Simulation summary

revTPSS gives Nb2N3 (Pnma) a net magnetic moment of 0.00 μB per atom.
HSEsol gives beta-Ga<sub>2</sub>Se<sub>3</sub> a net magnetic moment of 0.00 μB per atom.
r²SCAN+rVV10 gives Ga<sub>4</sub>As<sub>3</sub>P (No. 215) a net magnetic moment of 0.00 μB per atom.
r²SCAN predicts that LaRhGeO (P4/nmm) has a net magnetic moment of 0.00 μB per atom.
Measurements on NdFe12B6 (R-3m) find a saturation moment per atom of 1.04 μB (SrNi12B6 type, metastable hexagonal phase). r²SCAN gives NdFe12B6 (R-3m) (remark: 4f moments left out) a net magnetic moment of 1.36 μB per atom.
HSE06 predicts that Ca<sub>2</sub>VO<sub>3</sub> (No. 164) has a net magnetic moment of 0.00 μB per atom.
r²SCAN predicts that TlCrTe<sub>2</sub> (No. 164) (remark: the magnetic order is undecided) has a net magnetic moment of 0.00 μB per atom.
r²SCAN gives NbV2C (P63/mmc) a net magnetic moment of 0.00 μB per atom.
r²SCAN predicts that Pd<sub>6</sub>Ag<sub>3</sub>Ge (No. 11) has a net magnetic moment of 0.00 μB per atom.
r²SCAN gives TaW5 (Cmmm) a net magnetic moment of 0.00 μB per atom.
r²SCAN gives W<sub>2</sub>B<sub>3</sub> (No. 44) a net magnetic moment of 0.00 μB per atom.
r²SCAN gives Sc<sub>2</sub>TiCo<sub>5</sub>B<sub>2</sub> (No. 127) a net magnetic moment of 0.02 μB per atom.
r²SCAN+rVV10 gives Cu<sub>2</sub>ZnSiSeS<sub>3</sub> (No. 7) a net magnetic moment of 0.00 μB per atom.
PBEsol predicts that LaMoO<sub>4</sub> (No. 88) has a net magnetic moment of 0.00 μB per atom.
r²SCAN gives Sc6Rh5 (Immm) a net magnetic moment of 0.00 μB per atom.
r²SCAN gives Hf<sub>2</sub>Ni<sub>2</sub>Pd (No. 127) a net magnetic moment of 0.00 μB per atom.
r²SCAN+rVV10 predicts that 1T-SnS<sub>2</sub> has a net magnetic moment of 0.00 μB per atom.
r²SCAN+rVV10 gives Sr4Zr4O11 (Pm) a net magnetic moment of 0.00 μB per atom.
r²SCAN gives Mg<sub>3</sub>Au<sub>2</sub>Hg (No. 123) a net magnetic moment of 0.00 μB per atom.
r²SCAN predicts that aurivilliusite (Hg<sub>2</sub>OI) has a net magnetic moment of 0.00 μB per atom.
r²SCAN gives Hf3Cu3N (Fd-3m) a net magnetic moment of 0.00 μB per atom.
r²SCAN gives K<sub>2</sub>TiS<sub>3</sub> (No. 15) a net magnetic moment of 0.00 μB per atom.
r²SCAN predicts that Mg<sub>2</sub>ZnAs<sub>2</sub> (No. 156) has a net magnetic moment of 0.00 μB per atom.
r²SCAN gives Zr<sub>35</sub>Ti<sub>36</sub>MnAl<sub>36</sub> (No. 166) (remark: the magnetic order is undecided) a net magnetic moment of 0.03 μB per atom.
r²SCAN predicts that Pt2Cu7 (Cmcm) has a net magnetic moment of 0.00 μB per atom.
r²SCAN gives Sc<sub>4</sub>TiN<sub>5</sub> (No. 12) a net magnetic moment of 0.00 μB per atom.
r²SCAN gives Nb<sub>4</sub>NiBi<sub>2</sub> (No. 140) a net magnetic moment of 0.00 μB per atom.
r²SCAN+rVV10 gives YTiSi (No. 129) a net magnetic moment of 0.07 μB per atom.
r²SCAN gives Ti<sub>2</sub>CCl<sub>2</sub> (No. 164) a net magnetic moment of 0.00 μB per atom.
r²SCAN gives La<sub>3</sub>Ag<sub>3</sub>Bi<sub>4</sub> (No. 220) a net magnetic moment of 0.00 μB per atom.
r²SCAN+rVV10 gives La<sub>2</sub>SnSe<sub>5</sub> (No. 55) a net magnetic moment of 0.00 μB per atom.
r²SCAN+rVV10 predicts that Bi<sub>11</sub>In<sub>20</sub>NbSe<sub>48</sub> (No. 1) has a net magnetic moment of 0.00 μB per atom.